Compound & Symmetry & Method & Electronic DOS at the Fermi energy [per eV per atom] \\
\hline
VFe$_6$Co & P4/mmm & DFT (r2SCAN) & 0.36 \\
ScHf$_3$ & Pmmn & DFT (r2SCAN) & 0.68 \\
Zr12RhIn3 & P4/mmm & DFT (r2SCAN) & 1.03 \\
TaMoSb & P4/nmm & r²SCAN+rVV10 & 0.56 \\
Y$_5$Sc$_4$Mg & P2/m & DFT (r2SCAN) & 0.88 \\
W$_{12}$SiB$_6$ & Im$\bar{3}$ & DFT (r2SCAN) & 0.46 \\
Hf2MoAl & Fm-3m & DFT (r2SCAN) & 0.56 \\
A15 trivanadium silicide & Pm$\bar{3}$n & DFT (r2SCAN) & 1.21 \\
Ca$_2$RhO$_4$ & Cmmm & DFT (r2SCAN) & 0.16 \\
Sc$_4$IrPd$_2$Ag & R$\bar{3}$m & DFT (r2SCAN) & 0.52 \\
Ag$_2$Pt$_2$O$_7$ & Fd$\bar{3}$m & DFT (r2SCAN) & 0.28 \\
Na3SrEu2Sb2As & Amm2 & r²SCAN+rVV10 & 0.015 \\
Sc$_3$MgAg & Cmcm & DFT (r2SCAN) & 0.72 \\
CaZnAl & R$\bar{3}$m & DFT (r2SCAN) & 0.42 \\
Sc9MgHf2 & P4/mmm & DFT (r2SCAN) & 1.00 \\
Co$_3$GeN & Cmcm & DFT (r2SCAN) & 0.28 \\